First-principles data

Calculations on hydrogen interstitial (H_i) in a-InGaZnO4 quenched at a rate of 270 K/ps (charge 0, with H bonded to Zn at 1.74 Å, In at 2.06 Å, and 2.33 Å from the nearest O) with r2SCAN (remark: a learned potential made the glass) yield a Bader charge of H of -0.22 e.